Calculated properties

alpha-Al2O3 in R-3c, C on Al's site, net spin 0 μB at charge -1 and 1 μB at charge -2, in a metastable form at charge -1 by DFT-r2SCAN (remark: it has rearranged away from the named sites; one charge is never the lowest (negative U); one vibration describes it poorly; such values missed their lab check) -> S (q = -1, from the q = -2 geometry) 25, accepting-mode phonon energy ħΩ for charge state -1, along the -1/-2 configuration coordinate 82 meV, S (q = -2, from the q = -1 geometry) 27, accepting-mode phonon energy ħΩ for charge state -2, along the -1/-2 configuration coordinate 82 meV, spectral width of the emission at T = 0 K (h⁺ capture, initial q = -2) 0.56 eV
monoclinic HfO2(001) hydroxylated to 7.6 bridged OH groups/nm², C atom (in C4HF6; bonded to 2 F and C) of reacted hexafluorobutadiene (turned into C4HF6 (with H from the slab, on Hf and O)), surface coverage 0.95 nm⁻² by r²SCAN ΔSCF on r²SCAN+rVV10 geometries (remark: its lab check passed, but had no case like this; other products may be lower; less sure, as electrons probably drifted into a level that the hole pulls down) -> C 1s binding energy (referenced to the vacuum level of the adsorbate-free surface, calibrated to one measured line) 295.41 eV
the gas-phase dissociative ionization e⁻ + GaMe3(thf) → GaMe2(thf)⁺ + CH3 + 2 e⁻, thf: tetrahydrofuran by r²SCAN-D4//ωB97X-D3(BJ) (remark: not checked against measurements) -> thermochemical reaction threshold ΔE(0 K) 7.81 eV
first intermediate in the aqueous cleavage of the Ge-Ge bond of GeH(GeH3)(OH)-GeH3 (a cluster model of germanium) by water (helped by NH3), 3 further explicit waters, etchant at 1 mol/L, associative path; at this point: adduct by B3LYP-D4/C-PCM -> length of the Ge–Ge bond to the leaving group 2.441 angstrom
wurtzite Zn0.67Mg0.33O with Be on 4.17% of the cation sites, stress-free, one quasi-random Zn30Mg16Be2O48 cell, uniform polarization reversal through the layered hexagonal structure by DFT-PBEsol (remark: not checked against measurements) -> switching barrier Eb 69.8 meV per formula unit, energy of the switched state relative to the initial state, with the dopant sites unchanged -1.1 meV per formula unit, ½ΔP on switching, c-axis component 83.7 μC/cm2
the gas-phase ligand exchange TaH3F2 + AlH3 → TaH4F + AlH2F by collision-limit rate theory on CCSD(T)//ωB97X-D3(BJ) (remark: not checked against measurements; no saddle was found, and the real rate may be far lower; the pair may be trapped as a complex) -> log10 rate constant (upper bound, cm3 molecule-1 s-1, 100 °C, high-P limit) -14.3, log10 rate constant (upper bound, cm3 molecule-1 s-1, 200 °C, high-P limit) -12.9, log10 rate constant (upper bound, cm3 molecule-1 s-1, 300 °C, high-P limit) -12.0, log10 rate constant (upper bound, cm3 molecule-1 s-1, 400 °C, high-P limit) -11.4
electron-impact ionization of gaseous WCl5(py) with loss of a neutral Cl atom, giving the WCl4(py)⁺ cation and 2 outgoing electrons, py: pyridine by r²SCAN-D4//ωB97X-D3(BJ) (remark: not checked against measurements) -> thermochemical reaction threshold ΔE(0 K) 10.06 eV
parallel bilayer of MgBr2 on HfSe2 with its upper layer shifted 5/12 of the cell's long diagonal from AbC CaB stacking, sites lettered from the bottom, anions upper-case, strained to a shared lattice, AbC AbC at 1/3 by r²SCAN+rVV10 (remark: not checked against measurements) -> stacking energy relative to AbC AbC 8.11 meV per unit cell, vertical separation between the closest atomic planes of neighboring layers 3.309 angstrom, electrostatic potential difference (vacuum above minus vacuum below) 104.8 mV